DFT results

compound, space group, system, method, remark, result, measured
chalcopyrite zinc silicon phosphide, #122, +1.6% (001) biaxial strain, PBEsol, -, hole effective mass (harmonic mean over directions) 0.260 m0; elastic strain energy 3.970 meV/atom; mean biaxial stress (tension positive) 2.141 GPa, unstrained ZnSiP2 (I-42d): hole mass = 0.4 m_e
calcium tin oxide (CaSnO3), #127, -, PBEsol, -, hole effective mass (harmonic mean over directions) 0.984 m0; median energy of optical transitions 8.001 eV, -
C4H6N4O3S2, #2, external pressure of 3 GPa, LDA, doubtful, hole effective mass (harmonic mean over directions) 4.252 m0, -
PtSeBr, C2/m, -, r2SCAN, doubtful, hole effective mass (harmonic mean over directions) 1.562 m0, -